Calculated properties

elemental ruthenium (Ru) (Fm$\bar{3}$m), under uniaxial strain perpendicular to (110), in-plane lattice parameters fixed by r2SCAN meta-GGA (remark: run without spin, though a magnetic state lies lower at the highest stress) → true stress at 1.2% tensile strain 7.17 GPa, true stress at 3% tensile strain 16.6 GPa